Crystal; Symmetry; Functional; Static dielectric constant
Pb₂P₂S₆; P2₁/c; r2SCAN+rVV10; 35.6